compound & space group & theory & result \\
\hline
Fe2AsP3 & Pm, No. 6 & r²SCAN & phonon frequency ω of the mode with the highest Raman intensity 318 cm^-1; % of total integrated Raman intensity in the dominant peak 22; absolute Raman efficiency of the dominant peak 1600 ×10⁻⁹ per cm per sr; spectrally integrated Raman efficiency (all bands) 7200 ×10⁻⁹ per cm per sr; average electronic dielectric constant 19.35 \\
TlYSe2 & R-3m, No. 166 & r2SCAN+rVV10 and r2SCAN & phonon frequency ω of the mode with the highest Raman intensity 165 cm^-1; % of total integrated Raman intensity in the dominant peak 82; absolute Raman efficiency of the dominant peak 570 ×10⁻⁹ per cm per sr; spectrally integrated Raman efficiency (all bands) 690 ×10⁻⁹ per cm per sr; average electronic dielectric constant 7.36 \\
Heusler Ni2ZrIn & Fm-3m, No. 225 & r²SCAN & phonon frequency ω of the mode with the highest Raman intensity 89 cm^-1 \\
GaHfSbO6 & P42nm & r²SCAN & phonon frequency ω of the mode with the highest Raman intensity 790 cm^-1; % of total integrated Raman intensity in the dominant peak 19; absolute Raman efficiency of the dominant peak 62 ×10⁻⁹ per cm per sr; spectrally integrated Raman efficiency (all bands) 330 ×10⁻⁹ per cm per sr; average electronic dielectric constant 4.16 \\
In3AlP4 & P-43m & r²SCAN & phonon frequency ω of the mode with the highest Raman intensity 308 cm^-1; % of total integrated Raman intensity in the dominant peak 37; absolute Raman efficiency of the dominant peak 740 ×10⁻⁹ per cm per sr; spectrally integrated Raman efficiency (all bands) 2000 ×10⁻⁹ per cm per sr; average electronic dielectric constant 8.91 \\
CsBrO3 & R3m & r²SCAN & phonon frequency ω of the mode with the highest Raman intensity 802 cm^-1; % of total integrated Raman intensity in the dominant peak 46; absolute Raman efficiency of the dominant peak 230 ×10⁻⁹ per cm per sr; spectrally integrated Raman efficiency (all bands) 510 ×10⁻⁹ per cm per sr; average electronic dielectric constant 2.72 \\
SrCaMgSbAs & Cmc2_1, No. 36 & r2SCAN+rVV10 and r2SCAN & phonon frequency ω of the mode with the highest Raman intensity 100 cm^-1; % of total integrated Raman intensity in the dominant peak 16; absolute Raman efficiency of the dominant peak 490 ×10⁻⁹ per cm per sr; spectrally integrated Raman efficiency (all bands) 3000 ×10⁻⁹ per cm per sr; average electronic dielectric constant 8.32 \\
Ca4P2Te & I-42d, No. 122 & r2SCAN+rVV10 and r2SCAN & phonon frequency ω of the mode with the highest Raman intensity 137 cm^-1; % of total integrated Raman intensity in the dominant peak 25; absolute Raman efficiency of the dominant peak 350 ×10⁻⁹ per cm per sr; spectrally integrated Raman efficiency (all bands) 1400 ×10⁻⁹ per cm per sr; average electronic dielectric constant 7.62 \\
BaCa(CO3)2 & P21/m & r²SCAN & phonon frequency ω of the mode with the highest Raman intensity 1097 cm^-1; % of total integrated Raman intensity in the dominant peak 18; absolute Raman efficiency of the dominant peak 30 ×10⁻⁹ per cm per sr; spectrally integrated Raman efficiency (all bands) 160 ×10⁻⁹ per cm per sr; average electronic dielectric constant 2.73 \\
Sr2ScGaS5 & Cmc2_1, No. 36 & r²SCAN & phonon frequency ω of the mode with the highest Raman intensity 315 cm^-1; % of total integrated Raman intensity in the dominant peak 14; absolute Raman efficiency of the dominant peak 250 ×10⁻⁹ per cm per sr; spectrally integrated Raman efficiency (all bands) 1700 ×10⁻⁹ per cm per sr; average electronic dielectric constant 5.37 \\
SrTiSi3O9 & P-6c2, No. 188 & r²SCAN & phonon frequency ω of the mode with the highest Raman intensity 937 cm^-1; % of total integrated Raman intensity in the dominant peak 15; absolute Raman efficiency of the dominant peak 40 ×10⁻⁹ per cm per sr; spectrally integrated Raman efficiency (all bands) 260 ×10⁻⁹ per cm per sr; average electronic dielectric constant 3.09 \\
InAl2N3 & Cc, No. 9 & r²SCAN & phonon frequency ω of the mode with the highest Raman intensity 574 cm^-1; % of total integrated Raman intensity in the dominant peak 23; absolute Raman efficiency of the dominant peak 120 ×10⁻⁹ per cm per sr; spectrally integrated Raman efficiency (all bands) 520 ×10⁻⁹ per cm per sr; average electronic dielectric constant 5.11 \\